Computed values

We ran r2SCAN on the (100) surface of Hf2Ta4N3 (P42/mnm) and found that its work function is 4.7 eV.
When the (310) face of Lu2Hf4Ga3N3 (#63) is calculated with r2SCAN, the work function is 3.7 eV.
We ran r2SCAN+rVV10 on the (311) face of rock-salt InTe and found that its work function is 4.5 eV.
We ran LDA on the (131) face of HoCoNi2B2 (#65) (non-spin-polarized) and found that its work function is 4.4 eV.
When the (100) surface of ErPt2 (Fd-3m) is calculated with r2SCAN, the work function is 3.7 eV.
We ran r2SCAN on the (105) surface of Th2Zr2Ir (I4/mmm) and found that its work function is 3.2 eV.
When the (11-20) face of HfRe3CoIr3 (#187) is calculated with r2SCAN, the work function is 4.3 eV.
We ran r2SCAN on the (101) face of FeB-type YPt (#62) and found that its work function is 2.7 eV.
When the (211) face of Er4Ir7Ga6 (#229) is calculated with r2SCAN, the work function is 3.8 eV.
We ran r2SCAN on the (001) face of Zr3Te (#82) and found that its work function is 3.2 eV.
We ran PBEsol on the (110) surface of Er2Ir6B (Fm-3m) and found that its work function is 4.4 eV.
We ran r2SCAN on the (001) face of Ti5Ru6Bi2 (#139) and found that its work function is 3.6 eV.
When the (100) face of Zr3P (#86) is calculated with r2SCAN, the work function is 3.3 eV.
We ran r2SCAN+rVV10 on the (100) surface of rock-salt ScAs (Fm-3m) and found that its work function is 4.4 eV.
When the (11-20) face of ThTa3Ni2 (#191) (non-spin-polarized) is calculated with r2SCAN, the work function is 3.8 eV.
When the (103) face of ErOsIr (#74) is calculated with r2SCAN, the work function is 4.1 eV.
We ran r2SCAN on the (10-10) surface of Y3NiAl3Si2 (P-62m) (no spin) and found that its work function is 3.0 eV.
When the (131) face of ThNi4Al (#65) (non-spin-polarized) is calculated with r2SCAN, the work function is 4.0 eV.
We ran r2SCAN on the (112) face of MnB (#141) and found that its work function is 4.8 eV.
We ran r2SCAN+rVV10 on the (110) face of MgZr3N (#221) and found that its work function is 3.5 eV.
When the (130) surface of Hf3P (Cmcm) is calculated with r2SCAN, the work function is 4.0 eV.